Within r2SCAN+rVV10, epsilon-InSe in P-6m2, #187 is found to have a volume of 29.4 Å³ per atom.

Within r2SCAN+D4, RbKAuP in P2_1/m, #11 is found to have an electron effective mass of 0.33 electron masses.

Within GGA-PBEsol, Cd3InGa8 in P-4m2, #115 is found to have a formation energy of 0.08 eV per atom.

SrAu2As2 in I4/mmm, #139 (same cell size and shape as SrPd2As2) was studied in r²SCAN, where its density of states within about 0.2 eV of the Fermi level equals 0.346 states/eV per atom.

Within BLYP, CdCN2 in R-3m, #166 (-1.5% strain applied along the [11-20] axis) is found to have an energy relative to the unstrained cell of 0.733 meV/atom and a uniaxial stress, positive in tension of -1.092 GPa.

SrPdO3 in C2/m, #12 ((010) biaxial strain, ε = +2%) was studied in B3PW91, where its calculated band gap equals 3.27 eV.

Within r²SCAN, In4AlN5 in Imm2, #44 (-1.2% strain applied along the [010] axis) is found to have a lattice constant a of 3.424 Å, a lattice constant b of 17.10 Å, a lattice constant c of 4.905 Å, a density of 6.435 g/cm³, a mean distance to the nearest neighbour of 2.047 Å and a shortest distance from Al to its first shell of neighbours of 1.890 Å.

InGa2AlAs4 in Pmm2, #25 ((001) biaxial strain, ε = +0.8%) was studied in GGA-PBEsol, where its energy relative to the unstrained cell equals 0.943 meV/atom and its mean in-plane stress, positive in tension equals 0.780 GPa.

TiTaNb2Ge2 in P4mm, #99 was studied in PET-OMAD-S (machine-learned potential), where its volume equals 16.6 Å³ per atom.

Within r²SCAN, MnFe2Co3 in P4/mmm, #123 is found to have a lowest optical phonon at the zone centre (negative if imaginary) of 157.7 cm⁻¹.

Within r²SCAN, Ba2Sr2Li3AgAs4 in Imm2, #44 is found to have a hole mass (harmonic mean over directions) of 0.430 m_e, a shear modulus (Hill average) of 32.46 GPa, a Young's modulus (Hill average) of 77.90 GPa, a highest zone-centre vibration of the computed cell of 411.1 cm⁻¹, an energy of mixing from Ba4Li3AgAs4 and Sr4Li3AgAs4 in the Imm2 structure of 8.696 meV/atom and a Poisson's ratio (Hill average) of 0.200.

LuCoC2 in Amm2, #38 (sheared by +0.75% between the [001] and [010] axes) was studied in HSE, where its density of states within about 0.2 eV of the Fermi level equals 0.172 states/eV per atom, its energy relative to the unstrained cell equals 0.309 meV/atom and its shear stress equals 1.170 GPa.

YRhCuZn in F-43m, #216 was studied in WC, where its density of states within about 0.2 eV of the Fermi level equals 0.570 states/eV per atom and its mean Fermi velocity equals 5.694 10⁵ m/s.

RbTaOIBr3 in P1, #1 was studied in DD-RSH-CAM, where its calculated band gap equals 3.09 eV.

Within MACE-MPA-0 (machine-learned potential), MnAu2 in Immm, #71 (remark: without LO-TO splitting) is found to have a highest zone-center phonon of 160 cm⁻¹.

SrY2O4 in Cmcm was studied in r2SCAN+rVV10 (remark: doubtful), where its hole mass (harmonic mean over directions) equals 1.474 m_e.

Within GGA-PBEsol, La2Cu2Al5Ga in Amm2, #38 is found to have a mean distance from Al to its 4 nearest neighbours of 2.583 Å.

Within SevenNet-l3i5 (machine-learned potential), Ag2HgSiTe4 in I-42m, #121 (remark: without LO-TO splitting) is found to have a highest zone-center phonon of 320 cm⁻¹.

NaLiCdSnTe4 in I-4, #82 was studied in GGA-PBEsol, where its mean electronic relative permittivity equals 7.178 and its long-wavelength refractive index (mean over directions) equals 2.679.

In the lab, Al0.5Ga0.5As (alloy, F-43m) shows a thermal conductivity of 11 W/(m K) (alloy). GaAlAs2 in Pmc2_1, #26 was studied in PET-MAD-S 1.6+D3(BJ) (machine-learned potential), where its mean lattice thermal conductivity at 300 K equals 38.68 W/(m K) and its mean lattice thermal conductivity at 300 K with a single isotope of each element equals 39.34 W/(m K).

Within rSCAN, Mg3HgS4 in P-43m, #215 ((110) biaxial strain, ε = +3%) is found to have a calculated smallest direct gap of 2.138 eV.

BaMgTe2 in R-3m, #166 was studied in DFT-LDA (remark: doubtful: it includes the strain energy of another functional's geometry), where its formation energy equals -1.23 eV per atom.

NbPd2Al in P4/mmm was studied in HISS, where its bulk modulus equals 194 GPa.

NbRu2 in Immm was studied in PET-OMat-S (machine-learned potential), where its formation energy equals 0.02 eV per atom.